tetragonal InBSb2 (space group P-4m2, no. 115), +1% strain applied along the [100] axis | DFT-PBEsol | calculated band gap: 0.0 eV
orthorhombic BaLaAgS3 (space group Cmcm, no. 63), -1.5% strain applied along the [001] axis | DFT-r2SCAN | calculated band gap: 2.2 eV